DFT results

r²SCAN+rVV10 run on trigonal Ga7AlTe4Se4 (P3m1, trigonal), germanium replacing gallium (GeGa) (site 5 of 7), 1 of 21 replaced finished: substitution energy = 1.44 eV
r²SCAN+D3(BJ)-ATM run on α2-Ti3Al finished: theoretical bandgap = 0.00 eV; vs observed: band gap 0 eV (metallic, no gap)
HSE06 run on K2CuO2, (110)-oriented film, approximately 11 Å thick, indexed in the ordered unit cell, with Co on the outermost Cu sites finished: largest single-site spin moment (m_max) = 2.438 μB
LAK run on trigonal Sr3CaAl8 (P3m1, trigonal), neutral nitrogen interstitial defect (N_i), periodic cell with 36 atoms finished: electronic DOS in a window of about ±0.4 eV centered on the Fermi energy = 0.420 states/eV per atom
r²SCAN run on TaPt4 (I4/m) finished: elastic stiffness coefficient c33 = 374.0 GPa, elastic stiffness coefficient c44 = 125.2 GPa, Poisson's ratio from the Hill-averaged bulk and shear moduli = 0.344, polycrystalline longitudinal elastic wave velocity v_l = 4.441 km/s, shear sound speed (polycrystalline) = 2.167 km/s, Debye temperature from elastic constants = 290.2 K
WC run on tetragonal AuAlS2 (101) surface (P42/m, tetragonal), film thickness 4.2 Å (remark: doubtful: it includes the strain energy of another functional's geometry) finished: γ_surf = 0.47 J/m2
PBEsol run on wolframite-type NiMoO4, copper replacing nickel (CuNi), 1 of 4 replaced (remark: not the ground state) finished: net spin magnetization integrated over the cell = 5 μB, largest single-site spin moment (m_max) = 1.373 μB
HSE06+D3 run on monoclinic Sb4STe5 (Cm, monoclinic), freestanding sheet, 2L finished: theoretical bandgap = 0.60 eV
GW (G0W0@PBEsol) run on monoclinic CaAuBiSe3 (010) surface (P21/m, monoclinic), film thickness 4.0 Å finished: theoretical bandgap = 2.65 eV
r²SCAN run on tetragonal Fe5Si3 (I4/mcm, tetragonal), gallium replacing silicon (GaSi) (next to 8 Fe and 2 Si), 1 of 12 replaced finished: electronic DOS in a window of about ±0.4 eV centered on the Fermi energy = 0.553 states/eV per atom, spin polarization P close to the Fermi level = -57.25 %, net spin magnetization integrated over the cell = 39.69 μB, largest single-site spin moment (m_max) = 2.256 μB
r²SCAN run on tetragonal Ru3Pt5 (110) surface (P4/mmm, tetragonal), film thickness 5.8 Å finished: electronic DOS in a window of about ±0.2 eV centered on the Fermi energy = 1.226 states/eV per atom
MACE-MPA-0 (machine-learned potential) run on orthorhombic HfPd8Al2 (001) surface (Immm, orthorhombic), film thickness 12.2 Å finished: γ_surf = 1.42 J/m2
HSE06 run on tetragonal Sc3Ni2Ga (P4/mmm, tetragonal), cobalt replacing nickel (CoNi), 1 of 8 replaced finished: electronic DOS in a window of about ±0.4 eV centered on the Fermi energy = 0.479 states/eV per atom
r²SCAN+rVV10 run on tetragonal Na2SrCoO4 (100) surface (I-4, tetragonal), film thickness 11.4 Å finished: magnetization M = 0.38 μB per atom
r²SCAN run on TaWReS6 (Cm), sheet, 3 layers (remark: doubtful) finished: ionization potential = 5.30 eV
optB88-vdW run on monoclinic Ti8Cd3Cu (C2/m, monoclinic) finished: electronic DOS in a window of about ±0.4 eV centered on the Fermi energy = 0.877 states/eV per atom